- Be6 O1 S5 in P31m, under biaxial strain of +1.6% in the (0001) plane, other dimensions fixed: PBEsol E(ε) − E(0) 5.272 meV per atom, mean in-plane stress σ∥ (positive = tensile) 4.120 GPa
- perovskite lanthanum scandate, +2.4% axial strain along [010] at fixed cross-section: r2SCAN E(ε) − E(0) 6.012 meV per atom, axial stress under uniaxial loading (tensile positive) 5.782 GPa
- SnGe3Se3Te in Pm, -2.4% biaxial strain in the (001) plane, other dimensions held: r2SCAN+rVV10 E(ε) − E(0) 8.704 meV per atom, mean in-plane stress σ∥ (positive = tensile) -2.356 GPa
- AgSeO3 in P21/m, +1.5% biaxial strain in the (001) plane: PBEsol E(ε) − E(0) 2.156 meV per atom, mean in-plane stress σ∥ (positive = tensile) 1.860 GPa